[DFT-PBEsol] monoclinic Ca6Se3Te2S (C2/m): εs = 13.1
[DFT-PBEsol] tetragonal CuIrNb2 (P4/mmm): intrinsic resistivity at 300 K = 26.2 uOhm cm